Calculations on Cl_Se (next to 1 Mg and 3 Zn) in trigonal Mg3Cd2ZnSe6 (No. 156) (1 in 24) with r²SCAN+D3(BJ) (remark: doubtful: the moment doesn't fit the electron count, so bands are partly filled on this k-mesh) yield a net spin moment of the cell of 0.556 μB and a largest spin moment on one atom of 0.044 μB.
With PBE0-1/3, we obtain for Ge_B (site 2 of 2) in beta-NiB4O7 (12.5% Ge) a net spin moment of the cell of 3 μB and a largest spin moment on one atom of 1.802 μB.
Calculations on C_N (site 2 of 6) in trigonal InAl5N6 (No. 156) (16.7% C) with DFT-LDA (remark: doubtful) yield a net spin moment of the cell of 0.163 μB and a largest spin moment on one atom of 0.144 μB.
Calculations on Fe_Ti in alpha-PbO2-type titanium(IV) oxide (1 in 8) with DFT (r2SCAN) yield a net spin moment of the cell of 4 μB and a largest spin moment on one atom of 3.211 μB.